* reaction Pt(CH3)3(Cp)* → Pt(CH3)3* + (Cp)* on Si-terminated PtSi(011) (axes b < a < c) precovered with 5.7 I per nm², in-plane cell area 1.58 nm²: optB88-vdW//rev-vdW-DF2 (remark: the same calculation in rev-vdW-DF2 missed its lab check on clean surfaces' barriers; the surface itself rearranges; the layer rearranges into a higher form than its reference, and a lower one may exist; the clean surface's value is doubtful; it binds differently on the clean surface) energy of the transition state less that on the clean surface, both relative to the gas 0.66 eV
* rutile-phase TiO2 containing 1 Ga and 1 Sb in place of Ti atoms per 16 formula units, most stable configuration found, relaxed to zero stress, Fmm2, undistorted rutile axes a ≤ b, single-domain at 0 K, fixed strain: DFT (LDA) (remark: the same calculation in r2SCAN+rVV10 missed its lab check; functionals disagree over twofold along one direction; the cell is polar, so this may be a frozen ferroelectric's response; undoped rutile TiO2 comes out much too soft) mean static permittivity 206, static permittivity along a 177, static permittivity along b 177, static permittivity along c 266
* Hf0.5Zr0.5O2 + 6.25 at.% K (cation basis), orthorhombic Pbca, antipolar, with 4.69% of O sites empty to balance the dopant charge, fully relaxed, single Hf15Zr15K2O61 SQS: HSE06 on r2SCAN+rVV10 geometries (remark: not checked against measurements; a more distorted form of the stress-free polar phase is lower) highest filled level relative to the polar Pca21 phase's (aligned at the anions) -0.05 eV, lowest empty level relative to the polar Pca21 phase's (aligned at the anions) 0.08 eV
* ordered AlSb0.75As0.25 (P-43m, #215), point defect S_Sb, chemically ordered alloy, growth conditions giving the lowest formation energy, Δμ(S) = -2.1 eV, Δμ(Sb) = -0.48 eV with respect to elemental S and Sb: r2SCAN+rVV10 with HSE06 band edges (remark: not checked against measurements) formation energy with Fermi level at valence band top (charge +1) 0.06 eV, formation energy with Fermi level at valence band top (charge -1) 2.94 eV, formation energy with Fermi level in mid gap 0.77 eV
* gas-phase dissociative ionization e⁻ + B(NH2)(NHtBu)2 → B(NHtBu)2 + NH2⁺ + 2 e⁻: B2GP-PLYP-D3(BJ)//ωB97X-D3(BJ) (remark: not checked against measurements) thermochemical threshold energy at 0 K 16.18 eV
* amorphous In-Zn-O with In:Zn = 1:5, Zn atom (bonded to 4 O at 1.93 to 2.02 Å), defect-free, melt-quenched sample 3: DFT (r2SCAN) (remark: such values missed their lab check; a learned potential made the glass) quadrupole coupling C_Q of ⁶⁷Zn -15.1 MHz, field-gradient asymmetry η 0.67
* O vacancy near the o-Hf0.5Zr0.5O2(100)/a-SiO2 interface, a-SiO2 side of interface 1, d = 1.9 Å: DFT (r2SCAN) (remark: one site in one model; a metastable level in HSE06; the same calculation in HSE06 missed its lab check) transition level above valence band of orthorhombic Hf0.5Zr0.5O2 (+1/0) 0.33 eV
* vacant Al site near the interface of SiO2 on both polar faces of Al0.25Ga0.75N, 0.6 Å into the Al0.25Ga0.75N from interface 1, the metal face, (0001), of Al0.25Ga0.75N against SiO2, at a site bonded to 3 N + 1 O: hybrid DFT (HSE06) (remark: one site in one model; the defect moves or rebonds away from this site) net spin moment (charge state +3) 0.00 μB, shortest distance across the vacancy, N-N (charge state +3) 1.10 Å
* zinc-blende GaP (F-43m), Si on Ga's site next to a vacancy of P, charge 0: DFT (r2SCAN) (remark: such values missed their lab check, which had only other elements; one k-point can split like atoms by about 0.3 eV) initial-state Ga 2p binding-energy shift from the perfect crystal (mean over 2 atoms 4.0 Å from the defect's centre, the higher in value of 2 sorts there) 0.10 eV, initial-state P 2p binding-energy shift from the perfect crystal (mean over 2 atoms 4.0 Å from the defect's centre, the lower in value of 2 sorts there) -0.09 eV, initial-state P 2p binding-energy shift from the perfect crystal (mean over 2 atoms 4.0 Å from the defect's centre, the higher in value of 2 sorts there) 0.24 eV, initial-state P 2p binding-energy shift from the perfect crystal (one atom 4.8 Å from the defect's centre) 0.23 eV, initial-state Ga 2p binding-energy shift from the perfect crystal (one atom 4.9 Å from the defect's centre) -0.22 eV, initial-state Ga 2p binding-energy shift from the perfect crystal (one atom 5.6 Å from the defect's centre) -0.21 eV
* wurtzite GaN with Zn on 8.33% of the cation sites and Zr on 8.33% of the cation sites, (0001) film at +2% biaxial strain, one quasi-random Ga40Zn4Zr4N48 cell, uniform polarization reversal through the layered hexagonal structure: DFT-PBEsol (remark: the same calculation in r2SCAN+rVV10 missed its lab check; real films switch at far lower fields) intrinsic coercive field from the path's steepest slope (forward) 28.2 MV/cm, intrinsic coercive field from the path's steepest slope (backward) 28.4 MV/cm
* amorphous In-Zn-O with In:Zn = 2:1, O atom (bonded to 2 In and 2 Zn; 2.94 Å from the defect) at an O vacancy (charge 0; the missing O was bonded to 3 In and 1 Zn; nearest metals In at 1.7 Å, In at 2.2 Å, Zn at 2.3 Å, In at 2.7 Å and Zn at 3.4 Å): HSE06 on r2SCAN geometries (remark: such values missed their lab check; a learned potential made the glass; it may ionize in a larger cell) quadrupole coupling C_Q of ¹⁷O 3.21 MHz
* uncovered (110) surface of SnO2 with the rutile structure, ordered monolayer of the phosphonic acid C12H27O3P (R-PO(OH)2 → RPO3H* + H*, R = dodecyl, H* on a surface anion), coverage 2.33 molecules nm⁻², 1 per surface cell: rev-vdW-DF2 (remark: not checked against measurements; sensitive to the slab's thickness; protons moved, so the layer isn't quite the equation's product) reaction energy per molecule (from the uncoated surface and the gas, negative if favourable) -4.55 eV, reaction energy per area (from the uncoated surface and the gas, negative if favourable) -10.6 eV/nm²